Calculations on CaSeO4 in I41/a with r2SCAN+rVV10 yield a formation enthalpy of -1.88 eV/atom. Experiment gives CaSeO4 (phase not stated) a formation enthalpy of -265.25 kcal/mol (298 K). With r2SCAN, we obtain for SnS grown at 670 °C (anion share 1) with Na at a doping level of 10^20.37 cm⁻³ a decimal logarithm of the hole number density per cubic centimetre of 20.49, an acceptor ionisation energy of 0.00141 eV, a decimal logarithm of the compensation charge density in cm⁻³ of 16.04 and a chemical potential excess over saturation of -0.151 eV.